DFT results

## MoPd6Cu (P4/mmm)
DFT-r2SCAN results
states at the Fermi level: 0.54 per eV per atom

## SrMnCoP2 (I-4m2)
DFT-r2SCAN results
field gradient Vzz (P): 1.75 ×10²¹ V/m²
field gradient's asymmetry (P): 0.38

## perovskite LaLuO3
DFT-r2SCAN results
electrons per atom (filled shells, Lu 4f): 14
band centre from the valence band top (filled shells, Lu 4f): -1.42 eV
electrons per atom (filled shells, O 2p): 4.9
band centre from the valence band top (filled shells, O 2p): -1.81 eV

## BaSr2Ag3 (P4/mmm)
DFT-r2SCAN results
reflectance (450 nm): 53 %
reflectance (550 nm): 40 %
reflectance (633 nm): 35 %
reflectance (650 nm): 35 %